crystal & space group & functional & net magnetic moment [μB/atom] \\
\hline
LaCuS$_2$ & P2$_1$/c, No. 14 & HSE06 & 0.0 \\
Ca2ScSbO6 & R3 & r2SCANh & 0.0 \\